With r2SCAN+rVV10, we obtain for one Ne atom in a-ZnSnO$_{3}$ (at one cell's bottleneck, in a ring of 2 Sn, 4 Zn and 6 O atoms, centred 1.44 Å from the nearest atom of the undisturbed glass, closest contact Ne to O 2.18 Å) (remark: not checked against measurements; a learned potential made the glass; bonds of the glass change; the energy may include a settling of the glass) a bottleneck energy of the easiest diffusion path through the glass, relative to the most stable site of 2.31 eV.

With LAK on r2SCAN geometries, we obtain for an O atom (bonded to 2 In and 2 Ga at 1.87 to 2.21 Å) in amorphous mixed oxide of indium, gallium and zinc in the atomic proportions 1:4:1 (melt-quench model no. 7, without defects) (remark: such values missed their lab check; a learned potential made the glass) a C_Q(¹⁷O) of -2.81 MHz.